RPBE run on CuAl2 (Fddd), (001) surface, slab: large finished: H adsorption energy (RPBE) = -0.14 eV, N adsorption energy (RPBE) = -0.68 eV, hydrogen adsorption energy minus nitrogen adsorption energy calculated with the RPBE functional = 0.54 eV
r2SCAN+rVV10 run on CsLi₂Bi (R3̄m, No. 166) finished: E_f = -0.54 eV/atom